HgCd2O3 (R-3m) | G₀W₀@HSE06 | lowest direct HSE06+G0W0 bandgap: 1.87 eV | Eg^dir − Eg (HSE06+G0W0): 0.14 eV